Calculated properties

glassy InGaZnO₄, O atom (neighbours Zn at 1.95 Å (which has 4 O), Zn at 1.97 Å (4 O), In at 2.14 Å (6 O), In at 2.28 Å (6 O)), defect-free, quenched sample 2, 1 eV broadening, energy scale calibrated to ZnO's measured peak
functional: LAK with a full core hole on r2SCAN geometries
remark: not checked against measurements; a learned potential made the glass
O K-edge absorption cross section at the 1st of 2 peaks: 0.72 Mb
O K-edge XANES peak height (absolute cross section, 2nd of 2 peaks): 1.09 Mb